- substitutional P on the C site with added H near the SiO₂/4H-SiC{0001} interface, 4H-SiC(0001) Si-face/SiO₂, interface no. 1, 3.8 Å on the semiconductor side: HISS (remark: one site in one model; shallow levels aren't counted; the passivant doesn't stay bonded at the defect) equilibrium charge state for E_F = E_VBM of 4H-SiC 2 e, lowest-formation-energy charge state at the 4H-SiC conduction band minimum 0.00 e